First-principles data

CuInSn (I4mm), at 1 GPa by r²SCAN -> lattice constant a 3.134 Å, lattice constant c 12.47 Å, density 8.056 g/cm³, mean distance to the nearest neighbour 2.827 Å, shortest distance from Cu to its first shell of neighbours 2.821 Å, longest distance from Cu to its first shell of neighbours 3.134 Å